Computed values

[r²SCAN] Pt₄Si(112) surface in P4/nmm: E_surf = 1.7 J m-2
[r²SCAN] PtCaSi(110) surface in P2₁3, another cut: E_surf = 1.2 J m-2
[r²SCAN] Pt₂SmSi₂(101) surface in P4/nmm: E_surf = 1.5 J m-2